First-principles data

Cu6Rb4O5 in P31m / r2SCAN+U / volume: 21.7 Å³/atom
InNb6Sb in Pm-3 / DFT (PBEsol) / volume: 18.1 Å³/atom